compound	space group	theory	remark	result
Fe$_2$SN$_3$	Pm	GGA-PBEsol	-	mean nearest-neighbour distance of N 1.438 Å; mean nearest-neighbour distance of S 1.640 Å
Ge4P7N	R3	r²SCAN	doubtful	mean nearest-neighbour distance of N 1.676 Å
Sr$_3$CoC$_3$P$_2$N	Pm	HSE	-	mean nearest-neighbour distance of N 1.213 Å; mean nearest-neighbour distance of P 1.682 Å